DFT results

LaNi2In (Pmma, No. 51); r2SCAN meta-GGA; interband part of Im ε(ω) at a photon energy of 3 eV 11; interband part of Im ε(ω) at a photon energy of 5 eV 6.5
Pd7Cu4Au (P-3m1, No. 164); r2SCAN meta-GGA; interband part of Im ε(ω) at a photon energy of 3 eV 11; interband part of Im ε(ω) at a photon energy of 5 eV 5.6
FeCo2Ir (P4/mmm, No. 123); r2SCAN meta-GGA; interband part of Im ε(ω) at a photon energy of 3 eV 22; interband part of Im ε(ω) at a photon energy of 5 eV 6.6
Rb4CePa3S12 (Im-3m, No. 229); r2SCAN+rVV10; interband part of Im ε(ω) at a photon energy of 3 eV 4.1; interband part of Im ε(ω) at a photon energy of 5 eV 4.2
La2HgC2 (C2/c, No. 15); r2SCAN meta-GGA; interband part of Im ε(ω) at a photon energy of 0.5 eV 55; interband part of Im ε(ω) at a photon energy of 0.75 eV 37; interband part of Im ε(ω) at a photon energy of 1 eV 28; interband part of Im ε(ω) at a photon energy of 1.25 eV 24; interband part of Im ε(ω) at a photon energy of 1.5 eV 19; interband part of Im ε(ω) at a photon energy of 2 eV 11
Ag6Ga (R-3); r2SCAN meta-GGA; interband part of Im ε(ω) at a photon energy of 3 eV 5.0; interband part of Im ε(ω) at a photon energy of 5 eV 4.1
V6Au (R-3); r2SCAN meta-GGA; interband part of Im ε(ω) at a photon energy of 3 eV 26; interband part of Im ε(ω) at a photon energy of 5 eV 7.4
Ta5Nb7 (Cmmm, No. 65); r2SCAN meta-GGA; interband part of Im ε(ω) at a photon energy of 0.5 eV 40; interband part of Im ε(ω) at a photon energy of 0.75 eV 13; interband part of Im ε(ω) at a photon energy of 1 eV 9.1; interband part of Im ε(ω) at a photon energy of 1.25 eV 10; interband part of Im ε(ω) at a photon energy of 1.5 eV 10; interband part of Im ε(ω) at a photon energy of 2 eV 11
La2Pt4CuGe3 (P-4m2, No. 115); r2SCAN meta-GGA; interband part of Im ε(ω) at a photon energy of 0.5 eV 57; interband part of Im ε(ω) at a photon energy of 0.75 eV 41; interband part of Im ε(ω) at a photon energy of 1 eV 26; interband part of Im ε(ω) at a photon energy of 1.25 eV 21; interband part of Im ε(ω) at a photon energy of 1.5 eV 20; interband part of Im ε(ω) at a photon energy of 2 eV 14
SrPdPtGa2 (P4/nmm, No. 129); r2SCAN meta-GGA; interband part of Im ε(ω) at a photon energy of 3 eV 6.4; interband part of Im ε(ω) at a photon energy of 5 eV 4.5
LaAg6Sn6 (Immm, No. 71); r2SCAN meta-GGA; interband part of Im ε(ω) at a photon energy of 3 eV 14; interband part of Im ε(ω) at a photon energy of 5 eV 4.3
CaPtZn (Cmcm, No. 63); r2SCAN meta-GGA; interband part of Im ε(ω) at a photon energy of 3 eV 7.1; interband part of Im ε(ω) at a photon energy of 5 eV 6.1
TiSnSe2 (R-3m, No. 166); r2SCAN meta-GGA; interband part of Im ε(ω) at a photon energy of 3 eV 7.8; interband part of Im ε(ω) at a photon energy of 5 eV 7.4
Sc5Al3C4 (P4/mbm, No. 127); r2SCAN meta-GGA; interband part of Im ε(ω) at a photon energy of 3 eV 11; interband part of Im ε(ω) at a photon energy of 5 eV 8.0
black P (Cmce); r2SCAN+rVV10; interband part of Im ε(ω) at a photon energy of 3 eV 8.1; interband part of Im ε(ω) at a photon energy of 5 eV 16
MoNiP2 (P63/mmc, No. 194); r2SCAN meta-GGA; interband part of Im ε(ω) at a photon energy of 0.5 eV 29; interband part of Im ε(ω) at a photon energy of 0.75 eV 33; interband part of Im ε(ω) at a photon energy of 1 eV 26; interband part of Im ε(ω) at a photon energy of 1.25 eV 20; interband part of Im ε(ω) at a photon energy of 1.5 eV 19; interband part of Im ε(ω) at a photon energy of 2 eV 21